Calculated properties

formula	case	functional	remark	result
bare TiN(100)	reaction [C4H11Si]* + Ru(tmm)(CO)3 → [C4H11Si]Ru(tmm)(CO)2* + CO (Ru(tmm)(CO)3 = tricarbonyl(trimethylenemethane)ruthenium) at a full inhibitor layer of butylsilane (bound by SiH3(nBu) → SiC4H11* + ½ H2; 5.6 per nm²), 1.78 nm² cell	optB88-vdW//r²SCAN+rVV10	not checked against measurements; from a constrained structure, not a true saddle; other bonds change too	transition-state level, with the zero of energy at the separated reactants 6.45 eV
Si$_{0.5}$Ge$_{0.5}$(100) whose mixed Si-Ge dimers bear OH on Si and H on Ge, on alternating sides of the row	reaction O-[C3H9Si]* + Hf(NMe2)4 → O-Hf(NMe2)3* + [C3H9Si]NMe2 (Hf(NMe2)4 = tetrakis(dimethylamido)hafnium) at a full inhibitor layer of (dimethylamino)trimethylsilane (bound by SiMe3(NMe2) + H* → SiC3H9* + C2H7N; 3.3 per nm²), less one molecule per cell,, 1.22 nm² supercell	rev-vdW-DF2//r²SCAN+rVV10	not checked against measurements; from a constrained structure, not a true saddle; one random arrangement of the alloy	transition-state level, with the zero of energy at the separated reactants 1.69 eV; activation energy from the adsorbed state 2.33 eV
amorphous Al$_{2}$O$_{3}$ with 7.2×10¹⁴ OH/cm²	H2 adsorbed on a full inhibitor layer of 2,2,6,6-tetramethyl-3,5-heptanedione (enol) (bound by Hthd + OH* → C11H19O2* + H2O; 1.8 per nm²), 1.11 nm² supercell, gas pressure 10 Pa	transition-state theory on rev-vdW-DF2//r²SCAN+rVV10	r2SCAN+rVV10 missed its lab check on layers' densities and losses; one patch of a glass that a learned potential made; the slab has a lower form	log10 of the equilibrium fractional coverage by the intact molecule at 250 °C, ignoring reactions -8.3
Cu2O(100) with 5.6 bridging OH per nm² (a model of copper's native oxide), carrying the product of O-H* + RuCpEt(CO)2 → O-RuEt(CO)2* + CpH	H2 adsorbed, 1.43 nm² cell	transition-state theory on optB88-vdW//r²SCAN+rVV10	not checked against measurements; the precursor's own reaction is doubtful	lg(k$_{des}$/s⁻¹), molecular desorption, T = 150 °C 12.8; lg(k$_{des}$/s⁻¹), molecular desorption, T = 250 °C 12.8; lg(k$_{des}$/s⁻¹), molecular desorption, T = 350 °C 12.8; lg(k$_{des}$/s⁻¹), molecular desorption, T = 450 °C 12.7
dehydrated amorphous SiO$_{2}$ with 1.4 free OH groups per nm² and strained, exposed Si atoms	reaction O-H* + RuCp2 → O-Ru(C5H5)* + CpH (RuCp2 = bis(cyclopentadienyl)ruthenium), 1.45 nm² supercell	rev-vdW-DF2//r²SCAN+rVV10	not checked against measurements; one patch of a glass that a learned potential made; the slab has a lower form	adsorbed-product state energy with respect to the isolated reactants 0.40 eV; reaction energy between isolated reactants and isolated products 1.96 eV; reaction energy for desorption of the gaseous product 1.56 eV
clean (111) surface of copper	reaction Ru(EtCp)(dmpd) → C14H19Ru* + H* (by C-H scission; Ru(EtCp)(dmpd) = (2,4-dimethylpentadienyl)(ethylcyclopentadienyl)ruthenium) at a full inhibitor layer of acetylacetone (enol) (bound by Hacac → C5H7O2* + ½ H2; 2.7 per nm²), less one molecule per cell,, 1.48 nm² supercell, gas pressure 10 Pa	transition-state theory on r²SCAN+rVV10	not checked against measurements; assumes that the H is carried off; the inhibitors move aside, over an unknown barrier; with estimated vibrations	log10(net TOF / s⁻¹) at 150 °C, without competing reactions -4.0; log10(net TOF / s⁻¹) at 250 °C, without competing reactions -3.4; log10(net TOF / s⁻¹) at 350 °C, without competing reactions -3.0
amorphous HfO$_{2}$ with 6.7×10¹⁴ OH/cm²	reaction SiMe2(nOct)(NMe2) → SiMe2(nOct)* + NMe2* (SiMe2(nOct)(NMe2) = (dimethylamino)dimethyl(octyl)silane), 2.39 nm² supercell, gas pressure 10 Pa	transition-state theory on HSE06-D3(BJ)//r²SCAN+rVV10	r2SCAN+rVV10 missed its lab check on sticking probabilities; includes a rearrangement of the surface; one patch of a glass that a learned potential made; with estimated vibrations	base-10 logarithm of the unimolecular rate constant from the adsorbed state in s⁻¹ at 250 °C -6.1
native oxide of tungsten, modeled as amorphous WO$_{3}$ with 4.1 OH per nm²	reaction Mo(cht)(CO)3 → C10H7MoO3* + H* (by C-H scission; Mo(cht)(CO)3 = tricarbonyl(cycloheptatriene)molybdenum), 1.46 nm² supercell, gas pressure 10 Pa	transition-state theory on rev-vdW-DF2//r²SCAN+rVV10	this method missed its lab check on sticking probabilities; a higher saddle may lie on the way; an unconfirmed saddle; an upper limit; one patch of a glass that a learned potential made; other bonds change too; the product can fall back, so it assumes a further step that takes 1 s; with estimated vibrations	log10(net TOF / s⁻¹) at 150 °C, without competing reactions -21.1; log10(net TOF / s⁻¹) at 250 °C, without competing reactions -20.0; log10(net TOF / s⁻¹) at 350 °C, without competing reactions -19.3; log10(net TOF / s⁻¹) at 450 °C, without competing reactions -18.8
clean CoSi$_{2}$(111) terminated by a Si-Co-Si trilayer	MoF6 adsorbed, 1.10 nm² supercell	r²SCAN+rVV10	includes a rearrangement of the surface; the adsorbed molecule has a nearly broken bond	adsorption-induced change in cell dipole moment, positive with the positive end outward -0.38 e Å; work function change ΔΦ on adsorption 0.52 eV; zero-point correction to the adsorption energy, ΔE$_{ZPE}$ 0.01 eV; harmonic adsorption entropy at 250 °C and 1 bar -157 J/(mol K)
Mo(110) with a (2×1) array of threefold-coordinated O adatoms at a coverage of 0.5 ML	reaction Ru(tmm)(CO)3 → Ru(tmm)(CO)2* + CO* (Ru(tmm)(CO)3 = tricarbonyl(trimethylenemethane)ruthenium) at a full inhibitor layer of (dimethylamino)trimethylsilane (bound by SiMe3(NMe2) → SiC3H9* + C2H6N*; 1.1 per nm²), less one molecule per cell,, 1.82 nm² supercell	rev-vdW-DF2//r²SCAN+rVV10	not checked against measurements	transition-state level, with the zero of energy at the separated reactants -0.57 eV; ΔE$_{TS}$ = E$_{TS}$(with inhibitor) − E$_{TS}$(without inhibitor), best site on each surface -0.35 eV; adsorbed-product state energy with respect to the isolated reactants -0.91 eV
bare cubic TaN(100), distorted	reaction Ta(NMe2)5 → Ta(NMe2)4* + NMe2* (Ta(NMe2)5 = pentakis(dimethylamido)tantalum), 1.54 nm² cell	rev-vdW-DF2//r²SCAN+rVV10	r2SCAN+rVV10 missed its lab check on barriers; a higher saddle may lie on the way; a structure isn't fully relaxed; its electronic state is in doubt; the ideal slab's distortion is peculiar to this cell; the saddle covers only part of the step; the saddle may be that of another motion	transition-state level, with the zero of energy at the separated reactants -2.01 eV; largest barrier from a minimum on the path itself 1.80 eV
bare Ru(0001)	bis(cyclopentadienyl)dimethylhafnium adsorbed on a full inhibitor layer of aniline (bound by aniline → C6H6N* + ½ H2; 1.9 per nm²), less one molecule per cell,, 1.57 nm² cell, gas at 10 Pa	transition-state theory on r²SCAN+rVV10	not checked against measurements; with estimated vibrations	log10 of the equilibrium fractional coverage by the intact molecule at 250 °C, ignoring reactions 0.0
disordered RuO$_{2}$ layer on Ru(0001), with 3.8 OH per nm² (a model of ruthenium's native oxide)	reaction hexyne → C6H9* + H* (by C-H scission; hexyne = 3-hexyne), 1.57 nm² supercell, gas pressure 10 Pa	transition-state theory on optB88-vdW//r²SCAN+rVV10	r2SCAN+rVV10 missed its lab check on sticking probabilities; its electronic state is in doubt; one patch of a glass that a learned potential made; with estimated vibrations	base-10 logarithm of the unimolecular rate constant from the adsorbed state in s⁻¹ at 250 °C 2.3
amorphous Ta2O5 with 4.7 OH per nm², carrying the product of O-H* + Ru(acac)2(CO)2 → O-Ru(acac)(CO)2* + Hacac	reaction Ru(acac)(CO)2* + H2 → RuH(CO)2* + Hacac, 1.27 nm² supercell, gas pressure 10 Pa	transition-state theory on HSE06-D3(BJ)//r²SCAN+rVV10	not checked against measurements; a lower path may exist; one patch of a glass that a learned potential made; the precursor's own reaction is doubtful; the reference surface relaxed to a lower form; the slab has a lower form	log10(net TOF / s⁻¹) at 150 °C, without competing reactions -16.3; log10(net TOF / s⁻¹) at 250 °C, without competing reactions -12.5; log10(net TOF / s⁻¹) at 350 °C, without competing reactions -10.0; log10(net TOF / s⁻¹) at 450 °C, without competing reactions -8.2
clean (111) surface of rhodium	reaction [C6H6N]* + Ru(tmm)(CO)3 → [C6H6N]Ru(tmm)(CO)2* + CO (Ru(tmm)(CO)3 = tricarbonyl(trimethylenemethane)ruthenium) at a full inhibitor layer of aniline (bound by aniline → C6H6N* + ½ H2; 3.0 per nm²), 0.99 nm² supercell, gas pressure 10 Pa	transition-state theory on rev-vdW-DF2//r²SCAN+rVV10	not checked against measurements; an unconfirmed saddle; its electronic state is in doubt; r2SCAN+rVV10's magnetism here may be an artefact; with estimated vibrations	log10(net TOF / s⁻¹) at 150 °C, without competing reactions -17.2; log10(net TOF / s⁻¹) at 250 °C, without competing reactions -14.4; log10(net TOF / s⁻¹) at 350 °C, without competing reactions -12.4
Si0.5Ge0.5(100), with OH on each dimer's Si and H on its Ge, on alternate sides of the row versus methylated amorphous SiO2 (a model of SiOCH), with 2.8 Si-CH3 and 1.4 OH per nm²	initial uptake of bis(ethylcyclopentadienyl)ruthenium with no inhibitor, partial pressure of the precursor: 10 Pa	transition-state theory on r²SCAN+rVV10 (no better than guessing on published processes)	this method missed its lab check on sticking probabilities; first steps on ideal surfaces, not a film's selectivity; one patch of a glass that a learned potential made; the slab may have a lower form; this approach missed its lab check on selectivity; uptake on SiOCH may be too high; uptake on hydroxylated SiGe may be too high	log10 of the adsorption rate ratio hydroxylated SiGe/SiOCH at 250 °C 2.1; log10 of the adsorption rate ratio hydroxylated SiGe/SiOCH at 350 °C 0.8
a-Si$_{3}$N$_{4}$ slab terminated by NH$_{2}$ (4.3 nm⁻²) and NH (4.3 nm⁻²)	reaction N-H* + Si(NCO)4 → N-Si(NCO)3* + HNCO, 1.16 nm² supercell, gas pressure 10 Pa	transition-state theory on optB88-vdW//r²SCAN+rVV10	not checked against measurements; its edge-sharing tetrahedra may be unusually reactive; one patch of a glass that a learned potential made; the slab has a lower form	E$_{A}$ (Arrhenius) for volatile product desorption at 250 °C 0.51 eV; log10 of the rate coefficient for desorption of the gaseous product in s⁻¹ at 250 °C 11.4
amorphous MoO3 with 4.1 OH per nm² (a model of molybdenum's native oxide)	reaction MoCl5 → MoCl4* + Cl* at a full inhibitor layer of acetic acid (bound by AcOH + OH* → C2H3O2* + H2O; 4.1 per nm²), less one molecule per cell,, 1.46 nm² cell, gas at 10 Pa	transition-state theory on optB88-vdW//r²SCAN+rVV10	not checked against measurements; a product has no bond to the surface, and might desorb; a structure isn't fully relaxed; from a constrained structure, not a true saddle; may be too low, as electrons probably enter the slab's coarsely sampled conduction band; one patch of a glass that a learned potential made; the product can fall back, so it assumes a further step that takes 1 s; the reference layer relaxed to a lower form; with estimated vibrations	log10(net TOF / s⁻¹) at 250 °C, without competing reactions -0.7; log10(net TOF / s⁻¹) at 400 °C, without competing reactions -3.6; log10(net TOF / s⁻¹) at 550 °C, without competing reactions -5.4
clean (110) surface of tungsten	H2O adsorbed on a full inhibitor layer of aniline (bound by aniline → C6H6N* + ½ H2; 2.7 per nm²), 1.48 nm² supercell	optB88-vdW//r²SCAN+rVV10	r2SCAN+rVV10 missed its lab check on layers' densities and losses	molecular ΔE$_{ads}$ (negative for binding) -0.37 eV
(0001) surface of wurtzite CoO bearing 5.7 bridging OH groups per square nanometre, representing cobalt native oxide	reaction O-[C6H11]* + MoCl5 → O-MoCl4* + [C6H11]Cl* at a full inhibitor layer of 3-hexyne (bound by hexyne + H* → C6H11*; 2.8 per nm²), 1.40 nm² supercell	r²SCAN+rVV10	not checked against measurements; a product has no bond to the surface, and might desorb; a surface atom is drawn up, over an unknown barrier; other bonds change too	adsorbed-product state energy with respect to the isolated reactants -1.25 eV
rutile SnO$_{2}$(110), hydroxylated (terminal OH: 4.7 nm⁻², bridging OH: 4.7 nm⁻²)	reaction O-H* + MoCl5 → O-MoCl4* + HCl at a full inhibitor layer of (dimethylamino)trimethylsilane (bound by SiMe3(NMe2) + H* → SiC3H9* + C2H7N; 2.3 per nm²), less one molecule per cell,, 1.29 nm² supercell	HSE06-D3(BJ)//r²SCAN+rVV10	not checked against measurements; sensitive to the slab's thickness	transition-state level, with the zero of energy at the separated reactants -0.75 eV; activation energy from the adsorbed state 0.84 eV; ΔE$_{TS}$ = E$_{TS}$(with inhibitor) − E$_{TS}$(without inhibitor), best site on each surface 0.77 eV; adsorbed-product state energy with respect to the isolated reactants -1.75 eV; reaction energy between isolated reactants and isolated products -1.49 eV
(3 OH + 1 H$_{2}$O) per 4 top Ga atoms on GaN(0001)	MoO2Cl2 adsorbed, 1.05 nm² supercell	rev-vdW-DF2//r²SCAN+rVV10	not checked against measurements; includes a rearrangement of the surface; the polar slab has an unscreened field; the slab has a lower form	molecular ΔE$_{ads}$ (negative for binding) -1.14 eV
bare TiSi$_{2}$(001) in the C54 phase	reaction Ru(acac)3 → C15H20O6Ru* + H* (by C-H scission; Ru(acac)3 = tris(acetylacetonato)ruthenium), 1.57 nm² supercell, gas pressure 10 Pa	transition-state theory on r²SCAN+rVV10	this method missed its lab check on sticking probabilities; crowded by its periodic images; other bonds change too; the adsorbed molecule has a nearly broken bond; the slab has a lower form	Arrhenius activation energy for reaction from the adsorbed state (250 °C) 0.95 eV; log10 of the pre-exponential factor for the reaction from the adsorbed state in s⁻¹ at 250 °C 12.9; base-10 logarithm of the unimolecular rate constant from the adsorbed state in s⁻¹ at 250 °C 3.7
AlN(0001), with NH2 on three in four of the top Al atoms and NH3 on the rest, carrying the product of N-H* + Ru(cymene)(chd) → N-Ru(cymene)(chd·H)*	reaction Ru(cymene)(chd·H)* + H2 → Ru(chd·H)(H2)* + cymene (with the co-reactant's H-H bond parted), 1.00 nm² supercell, gas pressure 10 Pa	transition-state theory on HSE06-D3(BJ)//r²SCAN+rVV10	not checked against measurements; a lower path may exist; crowded by its periodic images; the ligand could probably leave far faster unaided; the polar slab has an unscreened field; the precursor's own reaction is doubtful; the reference surface relaxed to a lower form	log10(net TOF / s⁻¹) at 150 °C, without competing reactions 5.0; log10(net TOF / s⁻¹) at 250 °C, without competing reactions 4.9; log10(net TOF / s⁻¹) at 350 °C, without competing reactions 4.9; log10(net TOF / s⁻¹) at 450 °C, without competing reactions 4.9